{"compound": "cubic MgO(100) with a cubic ScPt3(100) overlayer", "method": "r²SCAN+rVV10", "shortest distance across [Å]": 2.58, "interface dipole [eV]": 1.44}